Q: What does RPA, on RPBE's structures give for the (111) surface of L12 NbZn3 (Pm-3m)?
A: The adsorption energy of CO in the RPA is -1.76 eV.

Task: estimate the RPA, on RPBE's structures result for the (311̄) surface of Ce₂Mo₂C₃ (C2/m, monoclinic).
Answer: adsorption energy of CO in the RPA -1.44 eV